DFT results

formula & space group & system & functional & N↑ − N↓ in the atom's Voronoi cell [electrons] \\
\hline
diamond cubic silicon & Fd$\bar{3}$m & Ni$_\text{Si}$, charge -2, spin 1, about C3v symmetry, nucleus: Si with 1 Ni at 2.26 Å and 3 Si at 2.33 to 2.34 Å, 2.26 Å from the atom with the most spin & DD-PBE0 on HSE06 geometries & 0.024 \\